Ti₃Mo₂Ga₃H [P6₃/mcm, hexagonal] by PBEsol, Reuss's bound at 300 K => Reuss-averaged bulk modulus at 300 K (PBEsol) 161.1 GPa
Cd₅Te₄I₂ [P4̄m2, tetragonal] by r2SCAN => electron DOS mass 0.15 m0, electron effective mass in the lightest direction 0.14 m0, heaviest principal electron mass 0.18 m0, CB to CB+1 separation ΔE at the CBM k-point 1.26 eV, DOS effective mass m_d* for holes 1.74 m0, hole effective mass in the lightest direction 0.61 m0
TiN by r2SCAN => ratio of the second-largest to the largest principal plasma energy 1, avg. imaginary dielectric constant from band-to-band transitions (800–2500 nm) 8.3, ⟨σ_abs⟩/V over the 700–1350 nm band for a small sphere in H₂O 1.4 μm² per μm³, ⟨σ_abs⟩/V over the 400–700 nm band for a small sphere in H₂O 44.8 μm² per μm³
rocksalt SnSb by PBEsol => ΔH_f -0.02 eV per atom
Hg₃Sb₂Se₆ [I4̄3m, cubic] by r2SCAN+rVV10 => V/N 31.8 Å³/atom
SrCaPb [Pnma, orthorhombic] by r2SCAN => net spin moment 0.00 μB per atom
Ta₃AlC₂ MAX phase by PBEsol => Allen–Dynes logarithmic average frequency 23.6 meV, electron–phonon coupling constant times mean square phonon energy 131 meV²
Rb₂PdH₂ [Fdd2, orthorhombic] by r2SCAN => computed minimum direct energy gap 2.06 eV